First-principles data

DFT-HSE06 run on Fe4Ge (space group I4/m) finished: net moment = 2.2 μB/atom
DFT (LDA) run on NbRb3SeSTe2 (space group Cm) finished: hole mass (harmonic mean over directions) = 0.848 m_e, energy of mixing from Rb3NbSe2Te2 and Rb3NbS2Te2 in the Fmm2 structure = -0.969 meV/atom
LAK run on PtB (space group Fmmm) finished: reflectance at 589 nm = 40.17 %, refractive index at 589 nm = 3.631, extinction coefficient at 589 nm = 1.682, refractive index at 193 nm = 1.558, extinction coefficient at 193 nm = 1.960
TPSS run on GaP(001) slab (space group P4_2/mnm), 7.7-Å-thick slab (remark: doubtful: it includes the strain energy of another functional's geometry) finished: surface energy = 0.6 J/m2; vs observed: GaP (zinc-blende, F-43m): surface energy 1.9 J/m² ((110) face)
vdW-DF3-opt2 run on ordered Cd0.2Hg0.4Zn0.4Te(100) slab (space group C2), 20.0-Å-thick slab finished: electron affinity = 4.8 eV
r2SCAN+D3(BJ) run on ordered W0.5Mo0.5S1.5Se0.5 (space group P-1), Ta dopant on a Mo site (Ta_Mo), substitution level 1/4 finished: lattice constant a = 3.227 Å, lattice constant b = 5.589 Å, lattice constant c = 12.84 Å, mean distance from the doped site to its 6 nearest neighbours = 2.469 Å, change in volume per atom = 0.441 %
DFT (LDA) run on ordered Sn0.8Ge0.2Se2 (space group P-3m1), neutral interstitial Li atom (Li_i), supercell of 45 atoms finished: calculated gap between filled and empty levels = 0.000 eV
DFT-PBEsol run on LaNiN (space group P42/mmc), P substituting for N, 1 in 8 finished: substitution energy = 1.3 eV
BEEF-vdW run on ErKTe2(11-20) slab (space group R-3m), 4.4-Å-thick slab finished: ionization energy = 5.3 eV
DFT-PBEsol run on In4AuNi2(10-11) slab (space group R-3m), 3.6-Å-thick slab finished: work function = 4.1 eV
r2SCAN-L run on Ta2WS5Se (space group Cm), sheet, 1 layer (remark: doubtful: it includes the strain energy of another functional's geometry) finished: energy of formation = -1.0 eV/atom
DFT-HSE06 run on SnGa2Pd3Sr3 (space group Amm2) (remark: doubtful: the cells may differ in a second way, such as a distortion that only some of them made, so their differences needn't come from the stated change) finished: density of states within about 0.4 eV of the Fermi level = 0.347 states/eV per atom, energy of mixing from SrPdGa and SrPdSn in the P-62m structure = -4.373 meV/atom
DFT-PBEsol run on TiCdInCl6(11-20) slab (space group P312), 9.9-Å-thick slab finished: ionization energy = 4.7 eV
DD-RSH-CAM run on bixbyite In2O3 (space group Ia-3), Gd dopant on an In site (Gd_In) (site 2 of 2), substitution level 1/16 finished: calculated widest gap near the Fermi level = 3.825 eV, calculated gap between filled and empty levels = 3.825 eV, net spin moment of the cell = 7 μB, largest spin moment on one atom = 6.922 μB; vs observed: undoped In2O3 (Ia-3): band gap 2.8 eV (indirect)
BEEF-vdW run on GaAlTe2 (space group P-6m2), Zn substituting for Ga, 1 in 8 (remark: doubtful: it includes the strain energy of another functional's geometry) finished: substitution energy = 0.4 eV
optB86b-vdW run on Y2CN2O2(11-20) slab (space group P-3m1), 9.2-Å-thick slab finished: electron affinity = 2.0 eV
DFT-r2SCAN run on NiRhMg4(100) slab (space group I422), 6.2-Å-thick slab finished: mean distance to the nearest neighbour = 2.569 Å, distance between the film's outermost nuclei = 5.156 Å, shortest distance between two atoms = 2.548 Å
DFT (LDA) run on PbSr3Te4(110) slab (space group P4/mmm), 9.8-Å-thick slab finished: electron affinity = 3.3 eV
SOGGA run on TiSiSb (space group P4/nmm) (remark: doubtful: it includes the strain energy of another functional's geometry) finished: energy of formation = -0.6 eV/atom
DFT (LDA) run on Al3Ru4Ge3 (space group Cmmm) (remark: doubtful: it includes the strain energy of another functional's geometry) finished: energy of formation = -0.4 eV/atom
DFT-PBEsol run on Cd3S2Te (space group Cm), Mn dopant on a Cd site (Mn_Cd) (next to 3 S and 1 Te), substitution level 1/15 finished: net spin moment of the cell = 5 μB, largest spin moment on one atom = 4.128 μB
r2SCAN+rVV10 run on Ga4CoRuSc3 (space group P3), neutral Co self-interstitial (Co_i), 27-atom host supercell, chemical potentials taken from the elemental phases finished: defect formation energy = 2.0 eV
DFT-HSE06 run on marcasite FeS2 (space group Pnnm) finished: energy of formation = -0.4 eV/atom; vs observed: formation enthalpy -169.4 kJ/mol (marcasite, 298 K)
r2SCAN+rVV10 run on CoTcCl6 (space group P-31m), neutral Cl vacancy, 24-atom cell, from the pure elements finished: defect formation energy = 3.1 eV
DFT-HSE06 run on CuNi2Mn(100) slab (space group I4/mmm), 5.4-Å-thick slab finished: calculated band gap = 0.0 eV
SevenNet-0 (machine-learned potential) run on Bi2ScCa (space group R-3m), Sn dopant on a Bi site (Sn_Bi), substitution level 1/14 finished: substitution energy = 0.2 eV
DFT-r2SCAN run on ordered AlP0.8Sb0.2(100) slab (space group I-4), 4.4-Å-thick slab finished: electron affinity = 4.9 eV
DFT-PBEsol run on Al4PtCo2Ru (space group R-3m) finished: lattice constant a = 4.133 Å, lattice constant c = 20.28 Å, density = 8.669 g/cm³, mean distance to the nearest neighbour = 2.502 Å, shortest distance between two atoms = 2.478 Å
DFT-r2SCAN run on PtNi2, (010) film, about 11 Å thick finished: calculated band gap = 0.0 eV
WC run on Fe6BGe2 (space group P-62m) finished: volume = 11 Å³/atom
PBEsol+DMFT run on CrMnRh6 (space group P4/mmm) finished: largest lasting moment of a d shell in the paramagnet = 3.432 μB, largest instantaneous moment of a d shell = 3.644 μB
DFT-PBEsol run on KCsTe (space group P4/nmm) finished: calculated band gap = 2.0 eV